Calculations on Zr$_{Zn}$ in ZnSe with DD-RSH-CAM yield a closest zirconium–selenium distance, charge state +2 of 2.53 Å, an off-centre displacement of the Zr atom at charge +2 of 0.09 Å, a closest zirconium–selenium distance, charge state +1 of 2.58 Å, an off-centre displacement of the Zr atom at charge +1 of 0.08 Å, a closest zirconium–selenium distance, charge state 0 of 2.59 Å and an off-centre displacement of the Zr atom at charge 0 of 0.01 Å.
With hybrid DFT (HSE06), we obtain for Zr on Mg's site in MgZn7Se8 [F-43m] (an ordered alloy) a closest zirconium–selenium distance, charge state +2 of 2.54 Å, an off-centre displacement of the Zr atom at charge +2 of 0.04 Å, a closest zirconium–selenium distance, charge state +1 of 2.58 Å, an off-centre displacement of the Zr atom at charge +1 of 0.02 Å, a closest zirconium–selenium distance, charge state 0 of 2.61 Å and an off-centre displacement of the Zr atom at charge 0 of 0.01 Å.